DFT results

At the DFT-HSE06 level, the Mg–vacancy complex (Mg_Ga–V_Ga) in wurtzite gallium(III) nitride in No. 186 (charge -1, spin 3/2, about C1 symmetry, nucleus: Ga with 4 N at 1.89 to 1.96 Å, 1.89 Å from the atom with the most spin) shows a CQ(⁶⁹Ga) of -12.1 MHz, a ηQ of 0.89, a Voronoi spin population of the atom of -0.002 electrons, a Ns↑ − Ns↓ in the atom's PAW sphere of -0.006 electrons, a PAW-sphere p spin population of the atom of -0.010 electrons and a Nd↑ − Nd↓ in the atom's PAW sphere of 0.011 electrons.